Simulation summary

Formula & Space group & System & Functional & Computed VBM–CBM gap [eV] \\
\hline
Sc5GaTe4 & I4/m & at 2 GPa & DFT-LDA & 0.00 \\
CaCu2O3 & Cmmm & - & HSE06 hybrid DFT & 0.00 \\